First-principles data

compound	space group	functional	theoretical band gap [eV]
W₂Ti₂S₅Se₃	P3m1	hybrid DFT (HSE06)	0.00
lithium cadmium indium selenide (LiCd₂InSe₄)	I4̄2m	DFT-LDA	0.95